Computed values

compound	symmetry	system	method	remark	result	expt.
BaCuGa3	I4mm	-	DFT (LDA)	-	density of electronic states g(E) within roughly 0.2 eV on either side of the Fermi level 0.420 states/eV per atom	-
orthorhombic ruthenium diboride	-	Ru-site Ti, on 1 of 8 sublattice sites	DFT-PBEsol	-	density of electronic states g(E) within roughly 0.4 eV on either side of the Fermi level 0.238 states/eV per atom	-
barium chromate (001)	Cmcm	7.9 Å thick layer	hybrid DFT (HSE06)	-	average nearest-neighbor distance ⟨d_NN⟩ 1.795 Å; extent of the slab's atomic coordinates along the surface normal 6.536 Å; shortest interatomic distance d_min 1.607 Å	-
MgPtPd4 (100)	Cmmm	5.9 Å thick layer	DFT-PBEsol	-	calculated band gap 0.0 eV	-
LaYPt2	Amm2	-	r2SCAN-L	doubtful: it includes the strain energy of another functional's geometry	heat of formation -1.3 eV atom⁻¹	-
HfRuCoAl	F-43m	-	MACE-MPA-0 (machine-learned potential)	-	speed of sound (longitudinal, polycrystalline) 5.513 km s⁻¹; shear sound speed (polycrystalline) 3.022 km s⁻¹; Θ_D (elastic) 410.7 K	-
LN-type zinc metastannate	-	Sn-site Si, on 1 of 8 sublattice sites	hybrid DFT (HSE06)	-	calculated largest energy gap near the Fermi level 3.115 eV; calculated E_gap (HOMO-LUMO) 3.115 eV	undoped ZnSnO3 (R3c): band gap 3.4 eV
BPSe4	I-4	neutral P vacancy, 30-atom cell, from the pure elements	DFT (r2SCAN)	-	formation enthalpy 2.9 eV	-
5H-CaAlSi	P-6m2	-	DFT-PBEsol	-	density of electronic states g(E) within roughly 0.4 eV on either side of the Fermi level 0.335 states/eV per atom	-
Ag2ZnAsS4	I-4	neutral Zn vacancy, 32-atom cell	hybrid DFT (HSE06)	-	density of electronic states g(E) within roughly 0.4 eV on either side of the Fermi level 0.262 states/eV per atom	-
LiNbIrAl (110)	F-43m	4.3 Å thick layer	vdW-DF-C09	-	workfunction 3.5 eV	-
LaTa2Fe3	P4/mmm	-	r2SCAN+rVV10	-	density of electronic states g(E) within roughly 0.2 eV on either side of the Fermi level 0.693 states/eV per atom	-
MgSc2Hf	P4/mmm	neutral missing Sc atom, 48-atom host supercell	mBEEF	-	density of electronic states g(E) within roughly 0.4 eV on either side of the Fermi level 0.976 states/eV per atom	-
AuIn2	Fm-3m	Rh substituting for In, 1 in 16	hybrid DFT (HSE06)	doubtful	density of electronic states g(E) within roughly 0.4 eV on either side of the Fermi level 0.334 states/eV per atom	-
ordered Cd0.75Zn0.25Te	Pmc2_1	-	hybrid DFT (HSE06)	-	calculated lowest direct bandgap 1.629 eV	-
Ca6Pd2Ge	P-62m	-	MACE-MPA-0 (machine-learned potential)	-	G_H 15.84 GPa; aggregate Young's modulus Y (VRH) 41.25 GPa; C11 51.76 GPa; C12 30.00 GPa; C13 26.58 GPa; C33 45.03 GPa	-